Calculated properties

CaZr4Zn5 in P4/mmm, No. 123, (110) face, film 9.5 angstroms in thickness / r2SCAN+SOC / work function 3.85 eV